compound	symmetry	system	theory	remark	result
MoNi3	P63/mmc	W substituting for Mo, 1 in 6	r2SCAN meta-GGA	-	mean density of states in a window of roughly ±0.4 eV centred on E_F 0.990 states/eV per atom
monoclinic Zr3Ni8Al	Cm	neutral zirconium vacancy (next to 3 Al, 12 Ni and 1 Zr), cell size N_atoms = 36	HSE06 hybrid DFT	-	mean density of states in a window of roughly ±0.4 eV centred on E_F 0.513 states/eV per atom
monoclinic NbSi2C3	Cm	nitrogen-for-carbon substitution (next to 2 Nb and 2 Si), 1 out of 15	DFT-LDA	-	mean density of states in a window of roughly ±0.4 eV centred on E_F 0.341 states/eV per atom
tetragonal La4Ni3O8	I4/mmm	carbon-for-oxygen substitution (site 1 of 3), 1 out of 16	DFT (PBEsol)	-	mean density of states in a window of roughly ±0.4 eV centred on E_F 0.360 states/eV per atom; spin polarisation of the electronic states near the Fermi level -11.54 %; net spin magnetization integrated over the cell 3.656 Bohr magnetons; largest single-site spin moment (m_max) 0.476 Bohr magnetons
hexagonal ZnPbTi4N2	P-6m2	cobalt-for-titanium substitution (site 2 of 2), 1 out of 16	rVV10	-	mean density of states in a window of roughly ±0.4 eV centred on E_F 0.631 states/eV per atom
rhombohedral WRu3Ge4	R3	-	HSE12s	-	mean density of states in a window of roughly ±0.4 eV centred on E_F 0.444 states/eV per atom
PbO2	Pnma	-	DFT (PBEsol)	-	mean density of states in a window of roughly ±0.4 eV centred on E_F 0.578 states/eV per atom
monoclinic Zr2Co3Si5	C2/c	-	r2SCAN meta-GGA	-	mean density of states in a window of roughly ±0.4 eV centred on E_F 0.293 states/eV per atom; spin polarisation of the electronic states near the Fermi level 1.13 %; largest single-site spin moment (m_max) 0.474 Bohr magnetons
tetragonal HfNi9Si2	P4/mmm	neutral nickel vacancy (site 2 of 4), cell size N_atoms = 48	MS-B86bl	-	mean density of states in a window of roughly ±0.4 eV centred on E_F 0.545 states/eV per atom
half-Heusler MgNiSb	F-43m	Cd substituting for Mg, 25% Cd	DFT (PBEsol)	-	mean density of states in a window of roughly ±0.4 eV centred on E_F 0.488 states/eV per atom
cubic Li2AuGe	F-43m	-	r2SCAN meta-GGA	-	mean density of states in a window of roughly ±0.4 eV centred on E_F 0.238 states/eV per atom
triclinic Y6BiP2Te3	P-1	neutral hydrogen in an interstitial position, cell size N_atoms = 36	HISS	-	mean density of states in a window of roughly ±0.4 eV centred on E_F 0.243 states/eV per atom
hexagonal Ta6Ga5	P6_3/mmc	neutral tantalum vacancy (11-fold site), cell size N_atoms = 44	r2SCAN meta-GGA	-	mean density of states in a window of roughly ±0.4 eV centred on E_F 0.434 states/eV per atom
cubic NbIrCo4	F-43m	neutral carbon in an interstitial position, cell size N_atoms = 24	DFT-LDA	-	mean density of states in a window of roughly ±0.4 eV centred on E_F 1.487 states/eV per atom; spin polarisation of the electronic states near the Fermi level -32.25 %; net spin magnetization integrated over the cell 14.14 Bohr magnetons; largest single-site spin moment (m_max) 1.016 Bohr magnetons
Hf3WAl8	R3m	Sn substituting for Al (site 2 of 4), 1 in 32	r2SCAN meta-GGA	-	mean density of states in a window of roughly ±0.4 eV centred on E_F 0.477 states/eV per atom
tetragonal CoPt3Ni4	P4/mmm	manganese-for-platinum substitution (site 2 of 2), dopant: Mn, 16.7%	rVV10	-	mean density of states in a window of roughly ±0.4 eV centred on E_F 1.308 states/eV per atom; spin polarisation of the electronic states near the Fermi level -39.01 %; net spin magnetization integrated over the cell 13.76 Bohr magnetons; largest single-site spin moment (m_max) 3.444 Bohr magnetons
La3CuAl3Si2	P31m	neutral Al vacancy, 27-atom cell	DFT (PBEsol)	-	mean density of states in a window of roughly ±0.4 eV centred on E_F 0.501 states/eV per atom
BiNiF6	R-3	Zn substituting for Ni, 1 in 4	MS0	-	mean density of states in a window of roughly ±0.4 eV centred on E_F 0.159 states/eV per atom
cubic TiTaMoRu	F-43m	scandium-for-tantalum substitution, 1 out of 8	r2SCAN+D3(BJ)-ATM	-	mean density of states in a window of roughly ±0.4 eV centred on E_F 0.731 states/eV per atom
cubic LaScAl2	Fm-3m	neutral aluminum vacancy, cell size N_atoms = 64	DFT (PBEsol)	-	mean density of states in a window of roughly ±0.4 eV centred on E_F 0.577 states/eV per atom
orthorhombic Ti2BN	Cmcm	neutral boron on the nitrogen site, cell size N_atoms = 32	HSE12	-	mean density of states in a window of roughly ±0.4 eV centred on E_F 0.221 states/eV per atom
tetragonal BaCaRh2Ge2	P4mm	silicon-for-germanium substitution (site 2 of 2), 1 out of 8	AM05	-	mean density of states in a window of roughly ±0.4 eV centred on E_F 0.530 states/eV per atom
monoclinic IrPt2S6	C2/m	-	v2-sregTM	-	mean density of states in a window of roughly ±0.4 eV centred on E_F 0.441 states/eV per atom
cubic Ca6VO8	Fm-3m	sodium-for-calcium substitution, 1 out of 12	DFT (PBEsol)	doubtful: the average over energy may be far from the value at the Fermi level itself, and can even change the other way	mean density of states in a window of roughly ±0.4 eV centred on E_F 0.278 states/eV per atom; spin polarisation of the electronic states near the Fermi level 72.14 %